DFT results

Crystal & System & Method & Remark & Σq_IAO(outer H2O) [e] \\
\hline
[Cu(C$_{5}$H$_{5}$N)(H$_{2}$O)$_{2}$]+ (solvent: water) & T-shaped, singlet, ligand bound by 1 ring N; ligand, in any protonation state: pyridine & ωB97M-V/SMD//B3LYP-D4 with 12 explicit outer waters & - & 0.20 \\
[VF(H$_{2}$O)$_{5}$]+ (solvent: water) & octahedrally coordinated, quartet spin state & ωB97M-V/SMD//B3LYP-D4 with 12 explicit outer waters & - & 0.27 \\
aqueous [Cu(C2H3N3)(H2O)5]²⁺ & octahedral, doublet, ligand bound by 1 ring N, protonated at ring N; ligand, in any protonation state: 1,2,4-triazole & ωB97M-V/SMD//B3LYP-D4 with 12 explicit outer waters & - & 0.47 \\
[Ni(NO$_{2}$)(H$_{2}$O)$_{4}$]+ (solvent: water) & octahedral, triplet, ligand bound by 2 O; ligand, in any protonation state: nitrite & ωB97M-V/SMD//B3LYP-D4 with 12 explicit outer waters & - & 0.38 \\
[Y(HO$_{2}$)(H$_{2}$O)$_{6}$]²⁺ complex in water & dodecahedral, singlet, ligand bound by 1 O and 1 OH, protonated at coordinated O; ligand, in any protonation state: peroxide & ωB97M-V/SMD//B3LYP-D4 with 12 explicit outer waters & - & 0.51 \\
[SiO(H$_{2}$SiO$_{4}$)(OH)$_{2}$]2- in aqueous media & tetrahedral, singlet, ligand bound by 1 O, protonated at O ×2; ligand, in any protonation state: silicate & ωB97M-V/SMD//B3LYP-D4 with 12 explicit outer waters & - & -0.51 \\
aqueous [Zn(NH3)6]²⁺ & octahedral, singlet & ωB97M-V/SMD//B3LYP-D4 with 12 explicit outer waters & - & 0.15 \\
[Ru(C$_{3}$H$_{4}$N$_{2}$)(H$_{2}$O)$_{5}$]³⁺ complex in water & octahedral, doublet, ligand bound by 1 ring N, protonated at ring N; ligand, in any protonation state: imidazole & ωB97M-V/SMD//B3LYP-D4 with 12 explicit outer waters & - & 0.78 \\
[Ru(H$_{2}$PO$_{4}$)(H$_{2}$O)$_{5}$]²⁺ complex in water & octahedral, doublet, ligand bound by 1 phosphoryl O, protonated at phosphoryl O ×2; ligand, in any protonation state: phosphate & ωB97M-V/SMD//B3LYP-D4 with 12 explicit outer waters & - & 0.84 \\
[Co(C$_{3}$H$_{4}$N$_{2}$)(OH)(H$_{2}$O)$_{4}$]²⁺ complex in water & octahedral, singlet, ligand bound by 1 ring N, protonated at ring N; ligand, in any protonation state: pyrazole & ωB97M-V/SMD//B3LYP-D4 with 12 explicit outer waters & - & 0.61 \\
monoanion [PbCl$_{2}$(OH)(H$_{2}$O)]⁻ in water solution & disphenoidal geometry, multiplicity 1 & ωB97M-V/SMD//B3LYP-D4 with 12 explicit outer waters & - & -0.26 \\
[As(C$_{6}$H$_{4}$O$_{2}$)(OH)](aq) & trigonal pyramidal, singlet, ligand bound by 2 phenolic O; ligand, in any protonation state: catecholate & ωB97M-V/SMD//B3LYP-D4 with 12 explicit outer waters & - & -0.12 \\
monoanion [Ga(C$_{3}$H$_{2}$O$_{4}$)$_{2}$(H$_{2}$O)$_{2}$]⁻ in water solution & octahedral, singlet, ligand bound by 4 carboxyl O; ligand, in any protonation state: malonate & ωB97M-V/SMD//B3LYP-D4 with 12 explicit outer waters & - & -0.08 \\
[SiF$_{3}$(OH)$_{3}$]2- in aqueous media & singlet state, octahedral geometry & ωB97M-V/SMD//B3LYP-D4 with 12 explicit outer waters & - & -0.60 \\
[La(C$_{6}$H$_{5}$O$_{7}$)(H$_{2}$O)$_{6}$](aq) & tricapped trigonal prismatic, singlet, ligand bound by 3 carboxyl O, protonated at alcohol O; ligand, in any protonation state: citrate & ωB97M-V/SMD//B3LYP-D4 with 12 explicit outer waters & - & -0.06 \\
monoanion [Ta(O$_{2}$)(OH)$_{4}$(H$_{2}$O)]⁻ in water solution & pentagonal bipyramidal, singlet, ligand bound by 2 O; ligand, in any protonation state: peroxide & ωB97M-V/SMD//B3LYP-D4 with 12 explicit outer waters & - & -0.28 \\
aqueous [Cu(C5H7O2)(H2O)] & T-shaped, singlet, ligand bound by 2 carbonyl O; ligand, in any protonation state: acetylacetonate & ωB97M-V/SMD//B3LYP-D4 with 12 explicit outer waters & - & -0.07 \\
[Cr(SO$_{4}$)(H$_{2}$O)$_{5}$]+ (solvent: water) & octahedral, quartet, ligand bound by 1 sulfuryl O; ligand, in any protonation state: sulfate & ωB97M-V/SMD//B3LYP-D4 with 12 explicit outer waters & a structure keeps a stray imaginary mode & 0.60 \\
aqueous [Ni(C2H3O2)(OH)(H2O)4] & octahedral, triplet, ligand bound by 1 carboxyl O; ligand, in any protonation state: acetate & ωB97M-V/SMD//B3LYP-D4 with 12 explicit outer waters & - & -0.06 \\
[In(C$_{3}$H$_{4}$N$_{2}$)$_{2}$(H$_{2}$O)$_{4}$]³⁺ complex in water & octahedral, singlet, ligand bound by 2 ring N, protonated at ring N ×2; ligand, in any protonation state: imidazole & ωB97M-V/SMD//B3LYP-D4 with 12 explicit outer waters & - & 0.73 \\
aqueous [Cu(C3H6NO2)(H2O)4]⁺ & octahedral, doublet, ligand bound by 1 amine N and 1 carboxyl O; ligand, in any protonation state: β-alaninate & ωB97M-V/SMD//B3LYP-D4 with 12 explicit outer waters & - & 0.22 \\
[AuCl(H$_{2}$O)](aq) & linearly coordinated, singlet spin state & ωB97M-V/SMD//B3LYP-D4 with 12 explicit outer waters & - & 0.12 \\
aqueous [CrF(OH)(H2O)4]⁺ & octahedral, quartet & ωB97M-V/SMD//B3LYP-D4 with 12 explicit outer waters & - & 0.34 \\
[Bi(NH$_{3}$)$_{5}$(H$_{2}$O)$_{3}$]³⁺ complex in water & square-antiprismatic geometry, singlet state & ωB97M-V/SMD//B3LYP-D4 with 12 explicit outer waters & - & 0.33 \\